Calculated properties

We ran r2SCAN meta-GGA on tantalum pentoxide (Ta₂O₅) (Cm) and found that its powder SHG coefficient is 1.80 pm/V, its largest second-harmonic generation d coefficient for all-parallel polarisations is 2.75 pm/V and its Miller δ is 0.032 pm/V.
We ran r2SCAN meta-GGA on TaAg₃S₄ (P4̄3m) and found that its powder SHG coefficient is 2.40 pm/V, its largest second-harmonic generation d coefficient for all-parallel polarisations is 3.29 pm/V, its RI is 2.135 and its Miller δ is 0.053 pm/V.
We ran r2SCAN meta-GGA on AsSe₂ (C2) and found that its powder SHG coefficient is 95.3 pm/V, its largest second-harmonic generation d coefficient for all-parallel polarisations is 227 pm/V and its Miller δ is 0.129 pm/V.
When Ga₄CdAs₄S (R3m) is calculated with r2SCAN meta-GGA, the powder SHG coefficient is 82.1 pm/V, the largest second-harmonic generation d coefficient for all-parallel polarisations is 116 pm/V and the Miller δ is 0.101 pm/V.